hybrid DFT (HSE06) predicts that Mg_Si–Sn_Si in low quartz (silica) (net spin 2 μB at charge +2 and 1 μB at charge +1, in a metastable form at charge +1) (remark: it has rearranged away from the named sites; the same atoms are lower as another defect; from an extrapolated curve; such values missed their lab check) has a structural relaxation energy of the q = +2 state from the atomic positions of the q = +1 state of 1.32 eV and a Huang–Rhys factor for lattice relaxation after the charge-state change +1 → +2, evaluated in charge state +2 of 33.

HISS gives Nbᵢ in silicon (net spin 1 μB at charge 0 and 0 μB at charge -1) (remark: such values missed their lab check) a structural relaxation energy of the q = 0 state from the atomic positions of the q = -1 state of 0.09 eV, a Huang–Rhys factor for lattice relaxation after the charge-state change -1 → 0, evaluated in charge state 0 of 3.3, an accepting-mode phonon energy ħΩ for charge state 0, along the 0/-1 configuration coordinate of 26 meV, a structural relaxation energy of the q = -1 state from the atomic positions of the q = 0 state of 0.08 eV, a Huang–Rhys factor for lattice relaxation after the charge-state change 0 → -1, evaluated in charge state -1 of 3.0 and an accepting-mode phonon energy ħΩ for charge state -1, along the 0/-1 configuration coordinate of 27 meV.

DD-r2SCAN gives N_O–Hᵢ in monoclinic hafnia (on the O site with 3 Hf neighbours at a mean 2.08 Å, net spin 1 μB at charge +3 and 0 μB at charge +2, in a metastable form at charge +2) (remark: one charge is never the lowest (negative U); it has rearranged away from the named sites; the pair isn't bound at some charges; such values missed their lab check) a structural relaxation energy of the q = +3 state from the atomic positions of the q = +2 state of 1.76 eV, a Huang–Rhys factor for lattice relaxation after the charge-state change +2 → +3, evaluated in charge state +3 of 67, an accepting-mode phonon energy ħΩ for charge state +3, along the +3/+2 configuration coordinate of 23 meV, a structural relaxation energy of the q = +2 state from the atomic positions of the q = +3 state of 1.35 eV, a Huang–Rhys factor for lattice relaxation after the charge-state change +3 → +2, evaluated in charge state +2 of 48 and an accepting-mode phonon energy ħΩ for charge state +2, along the +3/+2 configuration coordinate of 24 meV.

hybrid DFT (HSE06) gives V_Zr in baddeleyite (zirconium dioxide) (net spin 1 μB at charge -3 and 0 μB at charge -4) (remark: one charge is never the lowest (negative U); such values missed their lab check) a structural relaxation energy of the q = -3 state from the atomic positions of the q = -4 state of 1.29 eV, a Huang–Rhys factor for lattice relaxation after the charge-state change -4 → -3, evaluated in charge state -3 of 32, an accepting-mode phonon energy ħΩ for charge state -3, along the -3/-4 configuration coordinate of 36 meV, a structural relaxation energy of the q = -4 state from the atomic positions of the q = -3 state of 1.69 eV, a Huang–Rhys factor for lattice relaxation after the charge-state change -3 → -4, evaluated in charge state -4 of 41 and an accepting-mode phonon energy ħΩ for charge state -4, along the -3/-4 configuration coordinate of 37 meV.

DD-r2SCAN predicts that Ag on Ga's site in wurtzite GaN (P63mc) (net spin 1 μB at charge -1 and 0 μB at charge -2, in a metastable form at charge -1) (remark: such values missed their lab check) has a structural relaxation energy of the q = -1 state from the atomic positions of the q = -2 state of 0.45 eV, a Huang–Rhys factor for lattice relaxation after the charge-state change -2 → -1, evaluated in charge state -1 of 8.4, an accepting-mode phonon energy ħΩ for charge state -1, along the -1/-2 configuration coordinate of 45 meV, a structural relaxation energy of the q = -2 state from the atomic positions of the q = -1 state of 0.47 eV, a Huang–Rhys factor for lattice relaxation after the charge-state change -1 → -2, evaluated in charge state -2 of 8.7 and an accepting-mode phonon energy ħΩ for charge state -2, along the -1/-2 configuration coordinate of 46 meV.

hybrid DFT (HSE06) predicts that Agᵢ in beta-silicon nitride (P6₃/m) (net spin 1 μB at charge -2 and 0 μB at charge -3) (remark: one charge is never the lowest (negative U); such values missed their lab check) has a structural relaxation energy of the q = -2 state from the atomic positions of the q = -3 state of 0.77 eV, a Huang–Rhys factor for lattice relaxation after the charge-state change -3 → -2, evaluated in charge state -2 of 12, an accepting-mode phonon energy ħΩ for charge state -2, along the -2/-3 configuration coordinate of 56 meV, a structural relaxation energy of the q = -3 state from the atomic positions of the q = -2 state of 0.78 eV, a Huang–Rhys factor for lattice relaxation after the charge-state change -2 → -3, evaluated in charge state -3 of 11 and an accepting-mode phonon energy ħΩ for charge state -3, along the -2/-3 configuration coordinate of 60 meV.

hybrid DFT (HSE06) gives Cl on C's site next to a vacancy of C in 4H-SiC (P63mc) (on the hexagonal site of C and the hexagonal site of C, net spin 1 μB at charge +2 and 0 μB at charge +1, in a metastable form at charge +2) (remark: such values missed their lab check) a structural relaxation energy of the q = +2 state from the atomic positions of the q = +1 state of 0.48 eV, a Huang–Rhys factor for lattice relaxation after the charge-state change +1 → +2, evaluated in charge state +2 of 10, an accepting-mode phonon energy ħΩ for charge state +2, along the +2/+1 configuration coordinate of 41 meV, a structural relaxation energy of the q = +1 state from the atomic positions of the q = +2 state of 0.51 eV, a Huang–Rhys factor for lattice relaxation after the charge-state change +2 → +1, evaluated in charge state +1 of 10 and an accepting-mode phonon energy ħΩ for charge state +1, along the +2/+1 configuration coordinate of 46 meV.

HISS gives a vacancy of Al in alpha-Al2O3 (R-3c) (net spin 3 μB at charge +2 and 2 μB at charge +1) (remark: the same atoms are lower as another defect; such values missed their lab check) a structural relaxation energy of the q = +2 state from the atomic positions of the q = +1 state of 1.53 eV, a Huang–Rhys factor for lattice relaxation after the charge-state change +1 → +2, evaluated in charge state +2 of 22, an accepting-mode phonon energy ħΩ for charge state +2, along the +2/+1 configuration coordinate of 62 meV, a structural relaxation energy of the q = +1 state from the atomic positions of the q = +2 state of 1.69 eV, a Huang–Rhys factor for lattice relaxation after the charge-state change +2 → +1, evaluated in charge state +1 of 23 and an accepting-mode phonon energy ħΩ for charge state +1, along the +2/+1 configuration coordinate of 67 meV.

HISS gives V_Ga–V_O in IGZO (P2/m) (with its cations ordered, on the O site with 2 Ga + 2 Zn neighbours at a mean 1.99 Å, net spin 2 μB at charge +1 and 1 μB at charge 0) (remark: one charge is never the lowest (negative U); such values missed their lab check) a structural relaxation energy of the q = +1 state from the atomic positions of the q = 0 state of 1.21 eV, a Huang–Rhys factor for lattice relaxation after the charge-state change 0 → +1, evaluated in charge state +1 of 41, an accepting-mode phonon energy ħΩ for charge state +1, along the +1/0 configuration coordinate of 25 meV, a structural relaxation energy of the q = 0 state from the atomic positions of the q = +1 state of 1.43 eV, a Huang–Rhys factor for lattice relaxation after the charge-state change +1 → 0, evaluated in charge state 0 of 44 and an accepting-mode phonon energy ħΩ for charge state 0, along the +1/0 configuration coordinate of 29 meV.